Simulation summary

compound	case	functional	remark	d(Ga–N) at the TS (bond formed) [Å]	d(Ga–H) at the TS (bond formed) [Å]	R(N-H) in the transition-state geometry, bond broken [Å]	lower limit of the transition-state imaginary frequency [1/cm]
otherwise hydrogen-covered InN(0001) surface	reaction GaCl(g) + NH2* → NH(GaHCl)* (insertion in a surface bond) at a surface In atom, H adatoms at 0.75 per surface atom, one of them on an adjacent In, 1.30 nm² cell	r²SCAN+rVV10	other bonds change too; the surface rearranged as it relaxed	1.94	1.62	1.65	1305